Calculated properties

tetragonal NiSc4BN4 in P4/nmm / DFT (r2SCAN) / compression modulus 214 GPa
orthorhombic HfFeB3 in Cmcm / DFT (r2SCAN) / compression modulus 219 GPa
high-cristobalite AlPO4 / DFT (r2SCAN) / compression modulus 129 GPa [observed: AlPO4 (berlinite, P3121): bulk modulus = 36 GPa (single crystal, isothermal, pressure derivative assumed 4, static compression)]
LaRhSb in Pnma / DFT (r2SCAN) / compression modulus 98 GPa